Compound  Symmetry  System  Functional  Shortest Ga–Sb bond length at peak stress among bonds present in the unstrained crystal [Å]  Largest separation of initially neighbouring gallium and antimony atoms at the highest stress reached [Å]
gallium(III) antimonide (GaSb)  F4̄3m  relaxed [100] tensile loading at a fixed hydrostatic pressure of −2 GPa, stress and strain measured from equilibrium at that pressure  r2SCAN meta-GGA  2.92  2.92